Computed values

At the transition-state theory on optB88-vdW//r2SCAN+rVV10 level, the reaction [C5H15N2Si]* + Ru(tmm)(CO)3 → [C5H15N2Si]Ru(tmm)(CO)2* + CO (Ru(tmm)(CO)3 = tricarbonyl(trimethylenemethane)ruthenium) at a full inhibitor layer of tris(dimethylamino)(methyl)silane (bound by SiMe(NMe2)3 + H* → SiC5H15N2* + C2H7N; 1.4 per nm²) on amorphous SiO2 with 4.1 OH per nm² (1.45 nm² cell, gas at 10 Pa) (remark: not checked against measurements; an unconfirmed saddle; one patch of a glass that a learned potential made; the slab has a lower form; with estimated vibrations) shows a log10 of the site-normalized net reaction rate in s⁻¹ at 150 °C, with competing channels neglected of -15.9, a log10 of the site-normalized net reaction rate in s⁻¹ at 250 °C, with competing channels neglected of -13.2 and a log10 of the site-normalized net reaction rate in s⁻¹ at 350 °C, with competing channels neglected of -11.3.